amorphous In-Zn-O with In:Zn = 1:2, O atom (bonded to 3 In and 1 Zn; 3.69 Å from the defect) at interstitial H (charge -1; as a hydroxyl; nearest metals Zn at 2.2 Å, Zn at 2.5 Å, Zn at 2.6 Å, In at 2.8 Å and In at 2.9 Å)
functional: LAK on r2SCAN geometries
remark: such values missed their lab check; a learned potential made the glass; it may ionize in a larger cell; metals trap two of the electrons, and in HSE06 such forms are almost never as stable as charge +1
nuclear quadrupole coupling constant C_Q of ¹⁷O: 3.39 MHz

low-density a-InGaZnO₄ model with ρ = 4.75 g·cm⁻³, O atom (bonded to 1 In, 1 Ga and 1 Zn; 3.39 Å from the defect) at an O vacancy with one H 4.1 Å away (charge +1; as H on metal; the missing O was bonded to 2 Ga and 1 Zn; the metals nearest to the vacant site are Zn at 2.0 Å, Ga at 2.5 Å, Ga at 3.3 Å, In at 3.6 Å and In at 3.7 Å)
functional: HSE06 on r2SCAN geometries
remark: such values missed their lab check; a learned potential made the glass; includes a lasting rearrangement of the glass
nuclear quadrupole coupling constant C_Q of ¹⁷O: 5.96 MHz

amorphous multicomponent oxide with In, Ga and Zn cations in a mole ratio of 2:1:3, O atom (of a hydroxyl; neighbours Zn at 1.95 Å (which has 4 O), Zn at 2.03 Å (5 O), In at 2.40 Å (5 O); H at 0.970 Å; 0.97 Å from the defect) at interstitial H (charge -1; as a hydroxyl; nearest metals Zn at 2.5 Å, Zn at 2.5 Å, In at 2.7 Å, Ga at 2.7 Å and Zn at 3.2 Å)
functional: LAK on r2SCAN geometries
remark: such values missed their lab check; a learned potential made the glass; it may ionize in a larger cell; metals trap two of the electrons, and in HSE06 such forms are almost never as stable as charge +1
nuclear quadrupole coupling constant C_Q of ¹⁷O: -6.40 MHz
quadrupolar asymmetry: 0.52

amorphous multicomponent oxide with In, Ga and Zn cations in a mole ratio of 1:3:6, O atom (bonded to 1 Ga and 2 Zn; 3.94 Å from the defect) at an O vacancy holding one H (charge +1; as H on metal; the missing O was bonded to 1 Ga and 2 Zn; nearest metals Zn at 1.8 Å, Ga at 1.8 Å, Ga at 2.8 Å, Zn at 2.9 Å and Zn at 3.4 Å)
functional: DFT-r2SCAN
remark: such values missed their lab check; a learned potential made the glass; the sign means little, as η is near 1
nuclear quadrupole coupling constant C_Q of ¹⁷O: -4.15 MHz
quadrupolar asymmetry: 0.92

amorphous Ga-Zn oxide (Ga:Zn = 2:1), O atom (bonded to 2 Ga and 1 Zn; 3.71 Å from the defect) at an O vacancy (charge 0; the missing O was bonded to 2 Ga and 1 Zn; nearest metals Ga at 1.5 Å, Ga at 1.6 Å, Zn at 3.3 Å, Ga at 3.3 Å and Ga at 3.5 Å)
functional: HSE06 on r2SCAN geometries
remark: such values missed their lab check; a learned potential made the glass
nuclear quadrupole coupling constant C_Q of ¹⁷O: 5.62 MHz

amorphous Ga-Zn-O with Ga:Zn = 1:1, O atom (bonded to 1 Ga and 3 Zn; 3.03 Å from the defect) at an O vacancy (charge +2; the missing O was bonded to 2 Ga and 1 Zn; nearest metals Zn at 1.8 Å, Ga at 2.0 Å, Ga at 2.4 Å, Ga at 3.0 Å and Zn at 3.2 Å)
functional: LAK on r2SCAN geometries
remark: such values missed their lab check; a learned potential made the glass
nuclear quadrupole coupling constant C_Q of ¹⁷O: 3.66 MHz

amorphous Ga-Zn-O with Ga:Zn = 5:1, O atom (bonded to 3 Ga at 1.87 to 1.92 Å) (the higher in coupling of 2 such), defect-free quenched configuration #5
functional: r2SCAN with semicore states
remark: such values missed their lab check; a learned potential made the glass
nuclear quadrupole coupling constant C_Q of ¹⁷O: 5.28 MHz

amorphous In-Zn-O with In:Zn = 2:1, O atom (bonded to 3 In and 1 Zn; 3.34 Å from the defect) at an O vacancy (charge 0; the missing O was bonded to 3 In; nearest metals In at 1.9 Å, In at 2.0 Å, In at 2.5 Å, Zn at 3.0 Å and Zn at 3.1 Å)
functional: LAK on r2SCAN geometries
remark: such values missed their lab check; a learned potential made the glass
nuclear quadrupole coupling constant C_Q of ¹⁷O: 3.18 MHz

amorphous Ga-Zn-O with Ga:Zn = 1:2, O atom (bonded to 3 Ga at 1.81 to 2.03 Å), defect-free quenched configuration #5
functional: r2SCAN with semicore states
remark: such values missed their lab check; a learned potential made the glass; the sign means little, as η is near 1
nuclear quadrupole coupling constant C_Q of ¹⁷O: 4.06 MHz

amorphous In-Ga-Zn oxide (In:Ga:Zn = 1:1:4), O atom (bonded to 1 Ga and 3 Zn; 2.71 Å from the defect) at an O vacancy with one H 2.1 Å away (charge -1; as H on metal; the missing O was bonded to 1 Ga and 2 Zn; the metals nearest to the vacant site are Ga at 1.5 Å, Zn at 1.6 Å, Zn at 1.9 Å, Ga at 3.3 Å and Zn at 3.4 Å)
functional: HSE06 on r2SCAN geometries
remark: such values missed their lab check; a learned potential made the glass; it may ionize in a larger cell; metals trap two of the electrons, and in HSE06 such forms are almost never as stable as charge +1
nuclear quadrupole coupling constant C_Q of ¹⁷O: 2.06 MHz

amorphous multicomponent oxide with In, Ga and Zn cations in a mole ratio of 3:2:1, O atom (bonded to 2 In, 1 Ga and 1 Zn; 2.90 Å from the defect) at interstitial H (charge +1; as a hydroxyl; nearest metals In at 2.5 Å, Zn at 2.5 Å, Zn at 2.8 Å, In at 2.9 Å and In at 3.0 Å)
functional: LAK on r2SCAN geometries
remark: such values missed their lab check; a learned potential made the glass
nuclear quadrupole coupling constant C_Q of ¹⁷O: -2.04 MHz

amorphous In-Ga-Zn oxide (In:Ga:Zn = 2:3:1), O atom (bonded to 2 In and 1 Ga; 3.17 Å from the defect) at an O vacancy holding two H (charge +2; as one H on metal and a hydroxyl; the missing O was bonded to 1 In and 2 Ga; nearest metals Ga at 1.9 Å, In at 1.9 Å, Ga at 3.1 Å, Ga at 3.2 Å and Ga at 3.6 Å)
functional: HSE06 on r2SCAN geometries
remark: such values missed their lab check; a learned potential made the glass; includes a lasting rearrangement of the glass
nuclear quadrupole coupling constant C_Q of ¹⁷O: 5.66 MHz

amorphous Ga-Zn-O with Ga:Zn = 1:5, O atom (neighbours Zn at 1.93 Å (which has 4 O), Zn at 1.93 Å (4 O), Zn at 1.93 Å (4 O); 3.76 Å from the defect) at an O vacancy holding one H (charge +1; as H on metal; the missing O was bonded to 1 Ga and 2 Zn; nearest metals Ga at 1.7 Å, Zn at 1.9 Å, Zn at 2.1 Å, Ga at 3.2 Å and Zn at 3.2 Å)
functional: DFT-r2SCAN
remark: such values missed their lab check; a learned potential made the glass
nuclear quadrupole coupling constant C_Q of ¹⁷O: 5.11 MHz
quadrupolar asymmetry: 0.62

amorphous In-Ga oxide (In:Ga = 1:2), O atom (bonded to 1 In and 2 Ga; to 1 In and 3 Ga without the defect; 2.21 Å from the defect) at an O vacancy (charge +2; the missing O was bonded to 1 In and 2 Ga; nearest metals Ga at 2.1 Å, Ga at 2.2 Å, In at 2.9 Å, In at 3.3 Å and Ga at 3.4 Å)
functional: LAK on r2SCAN geometries
remark: such values missed their lab check; a learned potential made the glass
nuclear quadrupole coupling constant C_Q of ¹⁷O: -3.49 MHz

amorphous In-Zn oxide (In:Zn = 1:5), O atom (bonded to 2 In and 2 Zn; 2.91 Å from the defect) at interstitial H (charge +1; as a hydroxyl; nearest metals Zn at 2.2 Å, Zn at 2.4 Å, Zn at 2.6 Å, Zn at 2.7 Å and In at 2.8 Å)
functional: HSE06 on r2SCAN geometries
remark: such values missed their lab check; a learned potential made the glass; the sign means little, as η is near 1
nuclear quadrupole coupling constant C_Q of ¹⁷O: -1.71 MHz

amorphous multicomponent oxide with In, Ga and Zn cations in a mole ratio of 1:2:1, O atom (bonded to 1 In, 1 Ga and 2 Zn; 3.00 Å from the defect) at an O vacancy holding two H (charge +2; as one H on metal and a hydroxyl; the missing O was bonded to 1 In, 1 Ga and 1 Zn; nearest metals Zn at 1.9 Å, Ga at 2.1 Å, In at 2.9 Å, Ga at 3.3 Å and Ga at 3.3 Å)
functional: LAK on r2SCAN geometries
remark: such values missed their lab check; a learned potential made the glass
nuclear quadrupole coupling constant C_Q of ¹⁷O: 2.66 MHz